DFT results

Compound; Symmetry; Theory; Remark; Maximum zone-center phonon frequency (no LO-TO splitting) [cm-1]
NaLiCdO₂; P3m1; r2SCAN+D4; without LO-TO splitting; 506